DFT-r2SCAN predicts that AcPd₄Cd (F4̄3m) has a colour CIELAB (L*) of 81, a colour CIELAB (a*) of 0.00, a colour CIELAB (b*) of 1 and a colour CIELAB (C*) of 1. DFT-r2SCAN predicts that Y₂CrMnSi₂C (Cm) has an elastic constant (C44) of 104 GPa, an elastic constant (C55) of 83.8 GPa, an elastic constant (C66) of 81.5 GPa, an elastic constant (C15) of 19.7 GPa, an elastic constant (C25) of -2.9 GPa and an elastic constant (C35) of -9.8 GPa.